Computed values

DFT (PBEsol) predicts that CdCoF5 (Immm, orthorhombic) (+3.6% [010]/[001] shear strain) has a density of states within about 0.2 eV of the Fermi level of 0.685 states/eV per atom, a largest spin moment on one atom of 2.978 μB, an energy relative to the unstrained cell of 0.232 meV/atom and a shear stress of 0.252 GPa. rigid-ion Morse (force field) predicts that ordered Mg0.125Zn0.875O (Cm, monoclinic) has a volume of 11.7 Å³ per atom. DFT (r2SCAN) gives ordered Si0.5Ge0.375Sn0.125 (Pmm2, orthorhombic) ((010) biaxial strain, ε = +1.5%) (remark: without LO-TO splitting) a highest zone-center phonon of 397 cm⁻¹. GFN1-xTB (tight binding) predicts that TiSe (P-6m2, hexagonal) has a calculated band gap of 0.00 eV.